Calculated properties

r2SCAN+rVV10 gives the reaction Si-H* + AlEt3 → Si-Et* + AlHEt2 (ligand's swap with surface hydrogen) on Si(100)-(2×1), with one H on each dimer atom (1.18 nm² cell) (remark: its k-points omit Γ, so the gap may be too wide) a highest occupied level of the slab (before the step, relative to vacuum) of -5.25 eV, a lowest unoccupied level of the slab (before the step, relative to vacuum) of -3.56 eV and a highest occupied level of the slab (after the step, with any gaseous product gone, relative to vacuum) of -5.05 eV. r2SCAN+rVV10 gives the etch step (*NH)2(*O)Si(OH) + HF(g) + H2O(g) → (*NH)2SiF(OH) + *OH + H2O(g) (HF breaking the Si-O back bond, with H2O as the proton's relay) on amorphous Si<sub>2</sub>N<sub>2</sub>O surface with 1.7 NH<sub>2</sub>/nm², 3.4 OH/nm² and 3.4 NH/nm² (cleavage of the 1.66 Å bond of the Si initially coordinated by O at 1.62 and 1.66 Å and N at 1.70 and 1.73 Å, cell area 1.18 nm²) (remark: its edge-sharing tetrahedra may be unusually reactive; one patch of a glass that a learned potential made; one site of one small amorphous model; the surface is metastable, as it has a lower form) a highest occupied level of the slab (after the step, with any gaseous product gone, relative to vacuum) of -5.97 eV, a lowest unoccupied level of the slab (after the step, with any gaseous product gone, relative to vacuum) of -1.54 eV and a change in the cell's outward dipole (after the step, with any gaseous product gone, from the surface before the step) of -0.24 e Å. r2SCAN+rVV10 predicts that the etch step (*N)2(*NH)Si(SH) + HF(g) + H2O(g) → (*N)2SiF(SH) + *NH2 + H2O(g) (HF breaking the Si-N back bond (to *NH), with H2O as the proton's relay) on β-Si<sub>3</sub>N<sub>4</sub>(0001) (NH<sub>2</sub>: 6.0 nm⁻², NH: 6.0 nm⁻²) (simulation box with 1.50 nm² in-plane area) (remark: the path runs on past a lower adduct) has a highest occupied level of the slab (after the step, with any gaseous product gone, relative to vacuum) of -4.82 eV, a lowest unoccupied level of the slab (after the step, with any gaseous product gone, relative to vacuum) of -0.88 eV and a change in the cell's outward dipole (after the step, with any gaseous product gone, from the surface before the step) of -0.23 e Å. r2SCAN+rVV10 predicts that the reaction O-SiH3* + MeNH2 → O-SiH2(NHMe)* + H2 (co-reactant's ligand exchange; following O-H* + SiH3(NiPr2) → O-SiH3* + HNiPr2; the grafted Si is bonded to one O of the surface) on α-cristobalite SiO<sub>2</sub>(101) slab with 4.9 single Si–OH groups per square nanometer of surface (simulation box cross-sectional area: 1.63 nm2) has a highest occupied level of the slab (before the step, relative to vacuum) of -8.12 eV, a lowest unoccupied level of the slab (before the step, relative to vacuum) of -1.52 eV and a change in the cell's outward dipole (at the transition state, from the surface before the step) of 0.52 e Å. r2SCAN+rVV10 gives the etch step (*Ge)SiH2(OH) + HCl(g) → *GeH + SiH2Cl(OH)(g) (HCl breaking the last Si-Ge back bond) on Ge(111) surface with each topmost Ge atom bonded to one H atom (simulation box with 1.25 nm² in-plane area) (remark: its k-points omit Γ, so the gap may be too wide) a highest occupied level of the slab (before the step, relative to vacuum) of -4.84 eV, a lowest unoccupied level of the slab (before the step, relative to vacuum) of -3.36 eV and a highest occupied level of the slab (after the step, with any gaseous product gone, relative to vacuum) of -4.69 eV. r2SCAN+rVV10 gives the etch step (*Ge)2(*GeH)Si(OH) + HCl(g) → (*Ge)2SiCl(OH) + *GeH2 (HCl breaking the Si-Ge dimer bond) on Si<sub>0.5</sub>Ge<sub>0.5</sub>(100) fully covered by OH–Si–Ge–H dimers, with the adsorbates on alternating sides of the row (site: Si, initial bonds: O 1.66 Å, Ge 2.39 Å, Ge 2.39 Å, Ge 2.46 Å, bond broken: 2.46 Å, cell area: 1.22 nm²) (remark: its k-points omit Γ, so the gap may be too wide; one random arrangement of the alloy) a highest occupied level of the slab (before the step, relative to vacuum) of -4.72 eV, a lowest unoccupied level of the slab (before the step, relative to vacuum) of -3.24 eV, a highest occupied level of the slab (after the step, with any gaseous product gone, relative to vacuum) of -4.81 eV and a lowest unoccupied level of the slab (after the step, with any gaseous product gone, relative to vacuum) of -3.29 eV. r2SCAN+rVV10 gives the reaction O-H* + InEt3 → O-InEt2* + C2H6 (first ligand exchange) on a-InGaZnO<sub>4</sub> slab with a surface OH concentration of 6.9 per nm² (simulation box cross-sectional area: 1.16 nm2) (remark: one patch of a glass that a learned potential made) a highest occupied level of the slab (before the step, relative to vacuum) of -5.86 eV, a lowest unoccupied level of the slab (before the step, relative to vacuum) of -3.99 eV and a change in the cell's outward dipole (at the transition state, from the surface before the step) of 0.10 e Å. r2SCAN+rVV10 gives the reaction O-H* + Hf(NEtMe)4 → O-Hf(NEtMe)3* + HNEtMe (first ligand exchange) on monoclinic HfO<sub>2</sub>(-111) bearing 2.3 terminal OH, 2.3 bridging OH and 2.3 H<sub>2</sub>O per nm² (hydroxylated) (simulation box cross-sectional area: 1.31 nm2) (remark: other bonds change too) a highest occupied level of the slab (after the step, with any gaseous product gone, relative to vacuum) of -4.88 eV, a lowest unoccupied level of the slab (after the step, with any gaseous product gone, relative to vacuum) of -1.16 eV and a change in the cell's outward dipole (after the step, with any gaseous product gone, from the surface before the step) of 0.50 e Å. r2SCAN+rVV10 gives the etch step Cl2(g) → Cl (on 1 As) + Cl (on 1 Ga) (Cl2 breaking its Cl-Cl bond) on bare In<sub>0.5</sub>Ga<sub>0.5</sub>As(110) slab (simulation box with 1.46 nm² in-plane area) (remark: its k-points omit Γ, so the gap may be too wide; the alloy is an ordered stand-in) a highest occupied level of the slab (before the step, relative to vacuum) of -5.39 eV and a lowest unoccupied level of the slab (before the step, relative to vacuum) of -3.75 eV.